Computed values

bare diamond(100), with symmetric dimers (2×1), Si atom (in C2H6ClSi; bonded to 2 C and Cl, and to C of the surface) of reacted SiMe3Cl (split into C2H6ClSi (on C) and CH3 (on C)), coverage 0.99 per nm² / r²SCAN+rVV10 (remark: other products may be lower) / shortest Si–C bond 1.86 Å / largest bond length d(Si–C) 1.87 Å / Si-Cl bond distance 2.09 Å / d(Si–C_surf) 1.96 Å / height above the topmost non-hydrogen atom of the adsorbate-free surface 2.0 Å